DFT (PBEsol) gives Mg on Nb's site next to a vacancy of Nb in Nb (Im-3m) (in the lowest form on its migration path) (remark: a rival form or path lies close; this method missed its lab check) a lowest principal value of the force dipole tensor (positive when it dilates the crystal) of -9.5 eV, an intermediate principal elastic dipole component (sign convention: positive = expansive) of -5.0 eV and an elastic dipole tensor, max. principal value (> 0 for expansion) of -5.0 eV.
r2SCAN meta-GGA predicts that B on Mg's site next to Li on Mg's site in MgO (Fm-3m) (in its lowest form at each charge) (remark: the supercell may bias an open shell's anisotropy; not checked against measurements) has a P_min (q = -1, EF at VBM), lowest principal value of the elastic dipole tensor Pij (P > 0 for expansion) of -3.4 eV, a middle eigenvalue of the elastic dipole tensor, charge state -1, EF at the valence band maximum (positive for lattice expansion) of -1.2 eV and a largest principal value of the elastic dipole tensor in charge state -1 with the Fermi level at the VBM (positive for lattice expansion) of 7.8 eV.
HSE06 hybrid DFT predicts that Fe on Ga's site next to interstitial Be in wurtzite GaN (P63mc) (in its lowest form at each charge) (remark: not checked against measurements) has a lowest eigenvalue of the elastic dipole tensor in charge state 0 (positive for lattice expansion) of 8.4 eV, an intermediate eigenvalue of the elastic dipole tensor in charge state 0 (positive for lattice expansion) of 13.3 eV and a largest eigenvalue of the defect force-dipole tensor at charge 0 (positive when the defect expands the lattice) of 17.4 eV.
HSE06 hybrid DFT predicts that nickel at an interstitial site in cubic boron nitride (ground-state configuration along the migration path) (remark: not checked against measurements) has a lowest eigenvalue of the elastic dipole tensor in charge state 0 (positive for lattice expansion) of 22.8 eV, an intermediate eigenvalue of the elastic dipole tensor in charge state 0 (positive for lattice expansion) of 45.9 eV and a largest eigenvalue of the defect force-dipole tensor at charge 0 (positive when the defect expands the lattice) of 45.9 eV.